{"compound": "ordered ZnS0.5Se0.5", "space_group": "No. 156", "system": "phosphorus substitutional on sulfur (site 2 of 2), 12.5% P", "method": "DFT (LDA)", "unit cell dimension a [Å]": 3.835, "unit-cell edge length c [Å]": 12.65, "⟨d⟩ from the doped site to its 4 NNs [Å]": 2.277, "relative change in volume per atom [%]": -0.014}
{"compound": "Al2AsSb", "space_group": "Cm", "method": "AM05", "volume [Å³/atom]": 26.4}
{"compound": "Hf3Ge2", "space_group": "No. 127", "system": "neutral missing hafnium atom (6-fold site), 30-atom cell", "method": "DFT-PBEsol", "average displacement of first-nearest-neighbor atoms away from the defect site [Å]": -0.073, "maximum atomic displacement in the host lattice [Å]": 0.153}
{"compound": "ReNCl4 (rhenium nitride tetrachloride)", "space_group": "No. 79", "system": "neutral missing chlorine atom, 24-atom cell, from the pure elements", "method": "rev-vdW-DF2", "energy of formation [eV]": 1.61}
{"compound": "zinc-blende Si0.5Ge0.5(110) surface", "space_group": "No. 216", "system": "13.9 Å film, hydrogen-capped", "method": "DFT (LDA)", "IP [eV]": 4.53}
{"compound": "MgCu3S2Se2", "space_group": "No. 156", "system": "bismuth substitutional on magnesium, 1 in 4", "method": "r2SCAN+SOC", "remark": "doubtful: it includes the strain energy of another functional's geometry", "substitutional energy [eV]": 2.89}
{"compound": "NiAl", "space_group": "P4/mmm", "system": "under -1% of biaxial strain in the (001) plane", "method": "DFT-PBE", "density of electronic states g(E) within roughly 0.4 eV on either side of the Fermi level [states/eV per atom]": 0.440}
{"compound": "ordered Ta0.8Nb0.2C", "space_group": "No. 166", "method": "DFT-PBE", "unit cell dimension a [Å]": 3.168, "unit-cell edge length c [Å]": 38.79}
{"compound": "ordered Sn0.75Si0.25", "space_group": "No. 115", "method": "DFT-r2SCAN", "volume [Å³/atom]": 31.1}
{"compound": "CdBiS2Br(110) surface", "space_group": "No. 12", "system": "7.8 Å film", "method": "DFT-PBE", "EA [eV]": 4.21}
{"compound": "FeB-type titanium monosilicide(001) surface", "system": "10.0 Å film", "method": "DFT-PBEsol", "remark": "doubtful: it includes the strain energy of another functional's geometry", "γ_surf [J/m2]": 2.70}
{"compound": "MoCoSi", "space_group": "No. 216", "method": "DFT-PBEsol", "max. atomic spin moment ms [μB]": 0.267}
{"compound": "InSbSe3", "space_group": "R3m", "method": "LDA (VWN)", "hole effective mass mh* harmonically averaged over directions [m₀]": 0.347}
{"compound": "BeZnO2", "space_group": "No. 156", "system": "neutral missing oxygen atom (next to 3 Be and 1 Zn), 36-atom cell", "method": "DFT-PBE", "average displacement of first-nearest-neighbor atoms away from the defect site [Å]": 0.107, "maximum atomic displacement in the host lattice [Å]": 0.403}
{"compound": "Ga3Al2P3As2(11-20) surface", "space_group": "No. 160", "system": "7.8 Å film", "method": "DFT-PBE", "remark": "doubtful: it includes the strain energy of another functional's geometry", "γ_surf [J/m2]": 0.70}
{"compound": "Mo6IrAu", "space_group": "No. 200", "system": "lithium substitutional on gold, 1 in 4", "method": "DFT-PBE", "substitutional energy [eV]": 0.19}